DFT results

compound; case; functional; remark; result
BH3* dissociation into BH2* + H* on the Ru(0001) surface at an acac coverage of 2.5 nm⁻²; 1.59 nm² cell, acac: acetylacetonate; harmonic transition-state theory on optB88-vdW//rev-vdW-DF2; the same calculation in rev-vdW-DF2 missed its lab check on clean surfaces' barriers; "log10 of the rate constant of the forward reaction in s⁻¹ at 200 °C 11.0; log10 of the rate constant of the forward reaction in s⁻¹ at 300 °C 11.5; log10 of the rate constant of the forward reaction in s⁻¹ at 400 °C 11.8; common logarithm of the rate constant of the back reaction in s⁻¹ per site, at 300 °C and unit coverages 13.1"
reaction Mo(Cp)* → Mo* + (Cp)* on Mo(110) precovered with 10.7 O per nm²; 1.12 nm² cell; harmonic transition-state theory on optB88-vdW//rev-vdW-DF2; "the same calculation in rev-vdW-DF2 missed its lab check on clean surfaces' barriers; the layer has a lower arrangement that the search missed; the saddle has no imaginary mode on a rigid slab; the layer rearranges into a higher form than its reference, and a lower one may exist; DFT didn't follow the whole path"; "log10 of the rate constant of the forward reaction in s⁻¹ at 200 °C -17.8; log10 of the rate constant of the forward reaction in s⁻¹ at 300 °C -12.6; log10 of the rate constant of the forward reaction in s⁻¹ at 400 °C -9.0"
the reaction RhCp(CO)2* + H* → Rh(CO)2* + CpH* on Rh(111); -; harmonic transition-state theory on r2SCAN+rVV10//rev-vdW-DF2; "the same calculation in rev-vdW-DF2 missed its lab check on barriers; the path may rise further; only an estimate, as no saddle converged; the slab's lower magnetic state isn't used"; "log₁₀(k1/s⁻¹), forward step, per site with θ = 1 for each adsorbed reactant, T = 200 °C 8.2; log₁₀(k1/s⁻¹), forward step, per site with θ = 1 for each adsorbed reactant, T = 300 °C 8.9; log₁₀(k1/s⁻¹), forward step, per site with θ = 1 for each adsorbed reactant, T = 400 °C 9.4; common logarithm of the rate constant of the back reaction in s⁻¹ per site, at 300 °C and unit coverages 7.8"
cyclo[C(C)CHCHCHCH]* + O* → cyclo[C(C)CCHCHCH]* + OH* on Ir(211); -; harmonic transition-state theory on rev-vdW-DF2; "this method missed its lab check on barriers; the barrier may be too low, as DFT didn't follow the whole path"; "log₁₀(k1/s⁻¹), forward step, per site with θ = 1 for each adsorbed reactant, T = 200 °C -2.9; log₁₀(k1/s⁻¹), forward step, per site with θ = 1 for each adsorbed reactant, T = 300 °C -0.1; log₁₀(k1/s⁻¹), forward step, per site with θ = 1 for each adsorbed reactant, T = 400 °C 1.8; common logarithm of the rate constant of the back reaction in s⁻¹ per site, at 300 °C and unit coverages 2.1"
cyclo[CH2CH2CH2CHCH]* → cyclo[CH2CH2CHCHCH]* + H* on Al/Ir-terminated IrAl(110); -; harmonic transition-state theory on optB88-vdW//rev-vdW-DF2; the same calculation in rev-vdW-DF2 missed its lab check on barriers; "log10 of the rate constant of the forward reaction in s⁻¹ at 200 °C 4.5; log10 of the rate constant of the forward reaction in s⁻¹ at 300 °C 6.0; log10 of the rate constant of the forward reaction in s⁻¹ at 400 °C 7.1; common logarithm of the rate constant of the back reaction in s⁻¹ per site, at 300 °C and unit coverages 4.4; log10 of the reactive sticking probability at 300 °C -0.8"